DFT results

| compound | system | theory | remark | result |
|---|---|---|---|---|
| Al-for-Ta substitution in amorphous Ta₄N | avg. over sites | RPBE on r2SCAN geometries | not checked against measurements; a learned potential made the glass; some hops differ from the host atom's; sites were chosen for an easy hop of the host's atom | energy gained on bringing a Ta vacancy from far away to a neighbouring site 0.04 eV; vacancy-hop activation energy relative to Ta self-diffusion (migration barrier difference minus binding energy) -0.39 eV |
| Pt-for-Ta substitution in amorphous Ta₄N₅ | avg. over sites | RPBE on r2SCAN geometries | not checked against measurements; a learned potential made the glass; some hops don't start from their lowest state; some hops differ from the host atom's; sites were chosen for an easy hop of the host's atom | energy gained on bringing a Ta vacancy from far away to a neighbouring site -0.29 eV |